## gaseous Te(CF3)2, name: bis(trifluoromethyl)tellurium
binary-encounter-Bethe (BEB) theory on G0W0 levels//ωB97X-D3(BJ) results
remark: not checked against measurements
total electron-impact ionization cross section Q_ion(70 eV): 13.6 Å²
total electron-impact ionization cross section Q_ion(100 eV): 14.1 Å²
total electron-impact ionization cross section Q_ion(200 eV): 12.5 Å²
total electron-impact ionization cross section Q_ion(500 eV): 8.04 Å²
total electron-impact ionization cross section Q_ion(1000 eV): 5.07 Å²

## gaseous Si(allyl)Cl3, name: (allyl)trichlorosilane
binary-encounter-Bethe (BEB) theory on G0W0 levels//ωB97X-D3(BJ) results
remark: not checked against measurements
total electron-impact ionization cross section Q_ion(70 eV): 20.5 Å²
total electron-impact ionization cross section Q_ion(100 eV): 19.7 Å²
total electron-impact ionization cross section Q_ion(200 eV): 15.2 Å²
total electron-impact ionization cross section Q_ion(500 eV): 8.72 Å²
total electron-impact ionization cross section Q_ion(1000 eV): 5.23 Å²